Calculated properties

Al$_4$Ir$_2$NiPt [P4mm, tetragonal], ruthenium at the iridium position (Ru$_{Ir}$) (8-fold site), 1 in 8 by HSE → density of states within about 0.4 eV of the Fermi level 0.196 states/eV per atom
Al$_4$TaTi [I$\bar{4}$m2, tetragonal], gallium at the aluminum position (Ga$_{Al}$) (next to 8 Al and 4 Ti), 1 in 16 by GGA-PBEsol → substitution energy -0.12 eV
AlIn$_2$N$_7$Sc$_4$ [Cm, monoclinic] by r²SCAN → calculated widest gap near the Fermi level 1.584 eV, calculated gap between filled and empty levels 1.584 eV
Co7Ga3 [C2/m] by GGA-PBEsol → formation energy -0.14 eV/atom
AgTi$_3$ [P4/nmm, tetragonal], (100) slab, 5.7 Å film by HSE03 (remark: doubtful: it includes the strain energy of another functional's geometry) → surface energy 1.78 J/m2
Al$_2$CdGa$_6$Pd$_6$ [R$\bar{3}$, rhombohedral] by r²SCAN → formation energy -0.57 eV/atom
AlIr$_2$TiY [I$\bar{4}$m2, tetragonal] by PBEsol+DMFT → largest lasting moment of a d shell in the paramagnet 0.110 μB, largest instantaneous moment of a d shell 1.567 μB, mass enhancement of the quasiparticles 1.044
Hf$_3$N$_7$Ti$_4$ [R3m, rhombohedral], oxygen at the nitrogen position (O$_{N}$) (site 1 of 7), 14.3% O by TM → density of states within about 0.4 eV of the Fermi level 0.411 states/eV per atom
Ag$_2$Ga$_9$Mg$_3$ [C2/m, monoclinic], indium at the silver position (In$_{Ag}$), 1 in 4 by GGA-PBEsol → density of states within about 0.4 eV of the Fermi level 0.334 states/eV per atom
AlPt$_3$ [Pm$\bar{3}$m, cubic], silicon at the aluminum position (Si$_{Al}$), 1 in 8 by mBEEF → density of states within about 0.4 eV of the Fermi level 0.517 states/eV per atom
B$_4$Co$_2$V [Immm, orthorhombic] by GGA-PBEsol → volume 7.6 Å³/atom
Ca$_2$NSrZn [P4/mmm, tetragonal], neutral interstitial nitrogen (N$_{i}$), 30-atom cell by r²SCAN → density of states within about 0.4 eV of the Fermi level 0.589 states/eV per atom
Fe$_6$GaGe [P$\bar{6}$m2, hexagonal] by MS-B86bl → density of states within about 0.4 eV of the Fermi level 0.616 states/eV per atom, spin polarisation near the Fermi level -26.29 %, largest spin moment on one atom 2.372 μB
CoCuSn2 [P-6m2], neutral Co vacancy, 32-atom cell, from the pure elements by MACE-MPA-0 (machine-learned potential) → formation energy 0.46 eV
zinc-blende Si$_{0.5}$Sn$_{0.5}$, antimony at the tin position (Sb$_{Sn}$), 1 in 16 by r²SCAN → substitution energy 0.97 eV
Sc5HfZn6 [Cmmm], (010) surface, 7.0 Å film by r2SCAN+SOC → calculated band gap 0.00 eV